rev-vdW-DF2 predicts that WP2 [Cmce] has a mass per unit volume of 8.80 g/cm3 and a total density of states (TDOS) at E_F of 0.858 per eV per atom. Experiment gives WP2 (phase not stated) a density of 9.17 g/cm³ (X-ray).

r2SCAN+U gives monoclinic WFeCs₄O₈ [P2₁/m] a mass per unit volume of 4.80 g/cm3 and an energy relative to the most stable decomposition products of 25 meV atom⁻¹.

PBEsol gives cubic diplatinum silicide [Fm3̄m] a mass per unit volume of 15.18 g/cm3 and a total density of states (TDOS) at E_F of 0.68 per eV per atom. In the lab, Pt2Si (I4/mmm) shows a density of 16.268 g/cm³ (X-ray).

r2SCAN gives tetragonal TcPaGe [P4/nmm] a mass per unit volume of 11.03 g/cm3, an energy relative to the most stable decomposition products of 125 meV atom⁻¹, an energy of cohesion of 5.96 eV/atom and a total density of states (TDOS) at E_F of 0.98 per eV per atom.

r2SCAN gives tetragonal TlTi₂C [P4/nmm] a mass per unit volume of 8.10 g/cm3, an energy relative to the most stable decomposition products of 260 meV atom⁻¹, an energy of cohesion of 5.18 eV/atom and a total density of states (TDOS) at E_F of 0.46 per eV per atom. When TlTi2C (P63/mmc) is measured, the density is 8.59 g/cm³ (X-ray diffraction).

r2SCAN gives MgNiP [F-43m] a mass per unit volume of 4.40 g/cm3, an energy of cohesion of 3.73 eV/atom and a total density of states (TDOS) at E_F of 0.52 per eV per atom.

r2SCAN+rVV10 predicts that monoclinic AlInS₂ [Cc] has a mass per unit volume of 3.47 g/cm3, an energy relative to the most stable decomposition products of 79 meV atom⁻¹ and an energy of cohesion of 4.07 eV/atom.

r2SCAN predicts that δ-hafnium mononitride has a mass per unit volume of 13.82 g/cm3, an energy relative to the most stable decomposition products of 37 meV atom⁻¹, an energy of cohesion of 7.52 eV/atom and a total density of states (TDOS) at E_F of 0.30 per eV per atom. As measured, it has a density of 13.8 g/cm³ (NaCl type, X-ray density) and a cohesive energy of 371 kcal/mol.

r2SCAN gives cubic zirconium oxysulfide [P2₁3] a mass per unit volume of 4.94 g/cm3, an energy relative to the most stable decomposition products of -30 meV atom⁻¹ and an energy of cohesion of 6.63 eV/atom. In experiments on it, the density is 4.87 g/cm³ (cubic).

r2SCAN predicts that rhombohedral MgBeSiO₇B₂ [R3] has a mass per unit volume of 2.52 g/cm3 and an energy of cohesion of 6.32 eV/atom.

r2SCAN gives orthorhombic Bi₂Li [Pnnm] a mass per unit volume of 8.27 g/cm3, an energy relative to the most stable decomposition products of 165 meV atom⁻¹, an energy of cohesion of 2.16 eV/atom and a total density of states (TDOS) at E_F of 0.41 per eV per atom.

r2SCAN gives Pd3Te2 [Cmcm] a mass per unit volume of 9.62 g/cm3, an energy relative to the most stable decomposition products of 63 meV atom⁻¹, an energy of cohesion of 3.70 eV/atom and a total density of states (TDOS) at E_F of 0.52 per eV per atom. In the lab, it shows a density of 9.87 g/cm³ (Rh3Te2 type, X-ray density, X-ray diffraction).